Simulation summary

Calculations on neutral tellurium on the tin site (next to 5 Se and 1 Te) in Sn$_{3}$Ge$_{3}$Se$_{5}$Te (space group P1) (36-atom cell) with optB88-vdW yield a theoretical gap between filled and empty levels of 0.000 eV.

With r²SCAN, we obtain for a (110) slab of orthorhombic PdSn (8.3 Å film) a work function of 4.38 eV.

With HSE06, we obtain for Bi$_{2}$AsSe (space group R$\bar{3}$m) a density of states within about 0.4 eV of the Fermi level of 0.470 states/eV per atom.

Calculations on a neutral Cr-on-Sn antisite in Fe2CrCSn (space group P4/mmm) (30-atom cell) with HSE06 yield a density of states within about 0.4 eV of the Fermi level of 0.341 states/eV per atom, a spin polarisation near the Fermi level of -12.75 %, a net spin moment of the cell of 51.36 μB and a largest spin moment on one atom of 2.997 μB.

Calculations on a neutral Ga vacancy in PtPdAgGa (space group P4mm) (32-atom cell, from the pure elements) with optB88-vdW (remark: doubtful: it includes the strain energy of another functional's geometry) yield a formation energy of 1.12 eV.

Calculations on an antimony atom occupying a tellurium lattice site in YSiTe$_{3}$ (space group P$\bar{3}$1m) (1 in 18) with r2SCAN+D3(BJ) yield a theoretical widest gap near the Fermi level of 0.386 eV and a theoretical gap between filled and empty levels of 0.291 eV.

Calculations on Sc$_{3}$RhPt$_{3}$ (space group R$\bar{3}$) with PET-MAD-S 1.6 (machine-learned potential) yield a formation energy of -1.21 eV per atom.

Calculations on Fe$_{2}$IrAl$_{3}$ (space group P4/mmm) with PET-OMat-S (machine-learned potential) yield a formation energy of -0.55 eV per atom.

Calculations on a tin atom occupying a gallium lattice site (14-fold site) in CrCo$_{4}$Ga$_{3}$ (space group P4/mmm) (16.7% Sn) with v2-sregTM (remark: doubtful: the average over energy may be far from the value at the Fermi level itself, and can even change the other way) yield a spin polarisation near the Fermi level of 50.27 %.

With LDA, we obtain for a selenium atom occupying a sulfur lattice site in a sheet of In$_{2}$TeS (1 in 9) (remark: doubtful) an ionization potential of 5.74 eV.

Calculations on a (11$\bar{2}$0) slab of AgCu$_{3}$Ni$_{2}$Sn$_{2}$ (space group R$\bar{3}$m) (10.7 Å film) with r²SCAN yield a surface energy of 1.07 J/m².

With v2-sregTM, we obtain for a (10$\bar{1}$0)-cut slab of MgSc$_{3}$In$_{2}$ (about 9 Å thick ({211} on the underlying cubic axes), with Pb for the outermost In) a density of states within about 0.2 eV of the Fermi level of 0.987 states/eV per atom.